Simulation summary

Compound, Space group, Functional, Distance to the next valence band of its spin [eV]
orthorhombic CsCuScF6, Imma, r²SCAN, 0.63
monoclinic K2LiNp2S6, C2/m, r²SCAN+rVV10, 0.26